Calculated properties

formula; space group; system; theory; remark; a_iso(¹¹B) [MHz]; ¹¹B anisotropic hyperfine constant b (A∥ = a + 2b) [MHz]; ¹¹B quadrupolar coupling constant C_Q [MHz]; spin-up minus spin-down electron count in the atom's Voronoi cell [electrons]
h-BN; P63/mmc; Be on B's site next to Si on B's site, at the measured lattice, charge -1, spin 1/2, about C1 symmetry, nucleus: B with 3 N at 1.40 to 1.47 Å, 2.54 Å from the atom with the most spin; DD-PBE0 on HSE06 geometries; this charge is never the stable one; -1.26; 1.24; 3.76; 0.012